Calculated properties

Compound; Symmetry; Case; Method; Remark; Result
monoclinic Sr₂Ga₂O₅; C2/m, no. 12; -; MS-PBEl; doubtful: it includes the strain energy of another functional's geometry; enthalpy of formation -2.21 eV atom⁻¹
rhombohedral MgAl₂SnO₆; R3, no. 146; +1% biaxial strain in the (0001) plane; PBEsol; -; "elastic strain energy 2.728 meV per atom; average in-plane stress (σ_xx + σ_yy)/2 (tensile > 0) 4.417 GPa"
monoclinic Sr₂Ca₄TeSe₄S; C2, no. 5; -; r²SCAN; -; volume per atom 28.2 Å^3/atom
triclinic ordered BiClI₁.₅Br₀.₅; P1, no. 1; -; rVV10; -; "modulus of rigidity (Hill average) 5.10 GPa; VRH-averaged elastic modulus E 13.27 GPa; polycrystalline Poisson's ratio ν (Hill average) 0.301"